First-principles data

Calculations on the reaction O-H* + NiCp2 → O-Ni(C5H5)* + CpH (NiCp2 = bis(cyclopentadienyl)nickel) at a full inhibitor layer of (dimethylamino)trimethylsilane (bound by SiMe3(NMe2) + H* → SiC3H9* + C2H7N; 0.7 per nm²) on methylated amorphous SiO₂ with 2.8 Si-CH₃/nm² and 1.4 OH/nm² (model of SiOCH) (A = 1.45 nm² per cell) with rev-vdW-DF2//r2SCAN+rVV10 (remark: not checked against measurements; one patch of a glass that a learned potential made; the slab may have a lower form) yield a ΔE_TS (vs. separated reactants) of 0.77 eV, a transition-state energy relative to the adsorbed state of 1.31 eV, a ΔE_TS = E_TS(with inhibitor) − E_TS(without inhibitor), best site on each surface of 0.44 eV, an energy change of reaction from isolated reactants to adsorbed products of 0.06 eV and an energy of the separated products relative to the separated reactants of 0.92 eV. With RPBE//r2SCAN+rVV10, we obtain for the reaction C4H10O3P* + H2 → BuPO3H2 + H* at a full inhibitor layer of butylphosphonic acid (bound by BuPO3H2 → PC4H10O3* + ½ H2; 5.6 per nm²) on bare TiN(100) surface (A = 1.78 nm² per cell) (remark: r2SCAN+rVV10 missed its lab check on layers' densities and losses) an energy change of reaction from isolated reactants to adsorbed products of 2.51 eV, an energy of the separated products relative to the separated reactants of 0.40 eV and a gaseous product desorption energy of -2.10 eV. Calculations on HfCl4 adsorbed on aminated monoclinic HfO2(001), with 3.8 bridging NH2 and 3.8 bridging OH per nm² (1.06 nm² cell) with HSE06-D3(BJ)//r2SCAN+rVV10 (remark: not checked against measurements; the slab has a lower form) yield a molecular ΔE_ads (negative for binding) of -2.65 eV. With r2SCAN+rVV10, we obtain for bis(cyclopentadienyl)dimethylhafnium adsorbed on a full inhibitor layer of trimethoxy(propyl)silane (bound by Si(nPr)(OMe)3 → SiC6H15O3* + ½ H2; 1.9 per nm²) on clean Ru(0001) (A = 1.57 nm² per cell) (remark: not checked against measurements) a molecular ΔE_ads (negative for binding) of -0.69 eV. With transition-state theory on r2SCAN+rVV10, we obtain for the reaction HfCl4 → HfCl3* + Cl* at a full inhibitor layer of ethanol (bound by EtOH → C2H5O* + ½ H2; 4.7 per nm²) on bare Cu(111) (1.48 nm² cell, gas at 10 Pa) (remark: not checked against measurements; an inhibitor lifts off the surface, over an unknown barrier; from a constrained structure, not a true saddle; includes a rearrangement of the surface; the inhibitors move aside, over an unknown barrier; the top may be a constrained point on the way into the layer; with estimated vibrations) a log10(r_net / s⁻¹) per site at 150 °C, competing reactions neglected of 0.5, a log10(r_net / s⁻¹) per site at 250 °C, competing reactions neglected of 0.5 and a log10(r_net / s⁻¹) per site at 350 °C, competing reactions neglected of 0.5. With transition-state theory on optB88-vdW//r2SCAN+rVV10, we obtain for HfCl4 adsorbed on a full inhibitor layer of 1-octanethiol (bound by OctSH → C8H17S* + ½ H2; 6.1 per nm²) on clean W(110) (1.48 nm² supercell, gas pressure 10 Pa) (remark: not checked against measurements; with estimated vibrations) a log10 of the equilibrium fractional coverage by the intact molecule at 250 °C, ignoring reactions of -9.5.